Simulation summary

When the reaction O-Fe(iPr-amd)* + H2 → O-FeH* + HiPr-amd (co-reactant's ligand exchange; following O-H* + Fe(iPr-amd)2 → O-Fe(iPr-amd)* + HiPr-amd; the grafted Fe is bonded to one O and one OH of the surface; iPr-amd = N,N'-diisopropylacetamidinato) on hydroxylated α-cristobalite SiO2(101) with 4.9 single silanols per nm² (1.63 nm² slab cell) is calculated with rev-vdW-DF2//r2SCAN+rVV10 (remark: r2SCAN+rVV10 missed its lab check on barriers; a lower path may exist), the activation barrier (from the adsorbed state) is 0.64 eV, the transition-state energy (relative to the separated reactants) is 0.57 eV, the reverse barrier (from the adsorbed products) is 0.79 eV and the overall barrier (largest rise from any state to a later one, desorption included) is 1.57 eV.